First-principles data

compound & system & theory & empty surface states below conduction bottom [eV] & tensile surface stress averaged over directions [N/m] \\
\hline
cubic CrLaO3 & (110) slab, half a layer of O termination above LaCrO & r2SCAN+U & 0.22 & 1.1 \\